DFT results

Compound, Symmetry, System, Functional, Remark, Result
GaInN₂, Cc, "In-site Cd (Cd_In) (site 1 of 2), 1 out of 12", DD-r2SCANH, doubtful, total spin moment per cell 1 μ_B
TlCsO₂, R-3m, "neutral Cs vacancy (V_Cs), 28-atom simulation cell", r2SCAN meta-GGA, -, total spin moment per cell 1 μ_B; highest spin magnetic moment among all atomic sites 0.094 μ_B
CsCdBiBr6, P312, "Al substituting for Cd, 1 in 6", r2SCAN+D4, -, total spin moment per cell 1 μ_B; highest spin magnetic moment among all atomic sites 0.148 μ_B
LiK₂BO₃, C2, "neutral K vacancy (V_K) (14-fold site), 28-atom simulation cell", r2SCAN+D3(BJ), -, total spin moment per cell 1 μ_B; highest spin magnetic moment among all atomic sites 0.129 μ_B
β-cristobalite silica, I-42d, "Si-site Be (Be_Si), 1 out of 16", r2SCAN+rVV10, -, total spin moment per cell 2 μ_B; highest spin magnetic moment among all atomic sites 0.385 μ_B
cubic barium stannate, Pm-3m, "Ba-site W (W_Ba), 1 out of 7", r2SCAN meta-GGA, "doubtful: the moment doesn't fit the electron count, so bands are partly filled on this k-mesh", total spin moment per cell 3.021 μ_B; highest spin magnetic moment among all atomic sites 1.560 μ_B
Te₄O₉, R-3, "Te-site Nb (Nb_Te) (6-fold site), 1 out of 8", DFT (PBEsol), doubtful, total spin moment per cell 0.206 μ_B; highest spin magnetic moment among all atomic sites 0.014 μ_B
2H-WTe2, P63/mmc, "Au substituting for W, 1 in 8", DFT (PBEsol), doubtful, total spin moment per cell 0.000 μ_B; highest spin magnetic moment among all atomic sites 0.000 μ_B
WBa₂O₅, Pnma, "O-site P (P_O) (site 3 of 4), 1 out of 20", r2SCAN+D3(BJ)-ATM, doubtful, total spin moment per cell 0.500 μ_B; highest spin magnetic moment among all atomic sites 0.243 μ_B
MnSrTeO₆, P312, "neutral O vacancy (V_O), 27-atom simulation cell", DFT-LDA, -, total spin moment per cell 8.998 μ_B; highest spin magnetic moment among all atomic sites 2.719 μ_B
Mg6SiO8, Fm-3m, "neutral Mg vacancy, 60-atom cell", DFT (PBEsol), -, total spin moment per cell 2 μ_B; highest spin magnetic moment among all atomic sites 0.187 μ_B
NiMg₄O₅, C2/m, "Ni-site Ga (Ga_Ni), 1 out of 5", r2SCAN meta-GGA, -, total spin moment per cell 7 μ_B; highest spin magnetic moment among all atomic sites 1.541 μ_B
chalcopyrite silver aluminum telluride, -, "Ag-site Ni (Ni_Ag), 1 out of 8", DFT (PBEsol), -, total spin moment per cell 1 μ_B; highest spin magnetic moment among all atomic sites 0.626 μ_B
BSF, Amm2, "S-site Cl (Cl_S), 1 out of 8", r2SCAN+rVV10, "doubtful: the moment doesn't fit the electron count, so bands are partly filled on this k-mesh", total spin moment per cell 0.661 μ_B; highest spin magnetic moment among all atomic sites 0.051 μ_B
VCsF₃, Pm-3m, "neutral H at an interstitial site (Hᵢ), 30-atom simulation cell", r2SCAN+rVV10, -, total spin moment per cell 1 μ_B; highest spin magnetic moment among all atomic sites 2.443 μ_B
zinc tungstate, P2/c, "W-site Ga (Ga_W), 1 out of 4", DFT (PBEsol), -, total spin moment per cell 2.995 μ_B; highest spin magnetic moment among all atomic sites 0.627 μ_B
zinc molybdate, P2/c, "Zn-site Se (Se_Zn), 1 out of 4", r2SCAN+D3(BJ), -, total spin moment per cell 2 μ_B
PtSn₃S₅Se₃, Pm, "S-site N (N_S) (site 1 of 5), 1 out of 10", PBEsol+SOC, -, total spin moment per cell 0.913 μ_B; highest spin magnetic moment among all atomic sites 0.460 μ_B; maximum absolute m_orb over all atomic sites 0.004 μ_B
CuAlSTe, Cc, "Bi substituting for Te, 1 in 8", r2SCAN meta-GGA, -, total spin moment per cell 1 μ_B; highest spin magnetic moment among all atomic sites 0.202 μ_B
KTeOF3, P21, "Bi substituting for Te, 1 in 4", DFT (PBEsol), -, total spin moment per cell 1 μ_B; highest spin magnetic moment among all atomic sites 0.835 μ_B
lanthanum niobate, P2/c, "neutral Nb vacancy (V_Nb), 24-atom simulation cell", DFT (PBEsol), -, total spin moment per cell 5 μ_B; highest spin magnetic moment among all atomic sites 0.808 μ_B
KRbBrI, P4/mmm, "I-site Se (Se_I), 1 out of 8", r2SCAN meta-GGA, -, total spin moment per cell 0.996 μ_B; highest spin magnetic moment among all atomic sites 0.510 μ_B
In₂ScNaCl₆, R3, "neutral In vacancy (V_In) (site 1 of 2), 30-atom simulation cell", TASK, -, total spin moment per cell 1 μ_B; highest spin magnetic moment among all atomic sites 0.449 μ_B
tribarium silicate, I4/mcm, "Si-site Cu (Cu_Si), 1 out of 4", r2SCAN meta-GGA, -, total spin moment per cell 3 μ_B; highest spin magnetic moment among all atomic sites 1.028 μ_B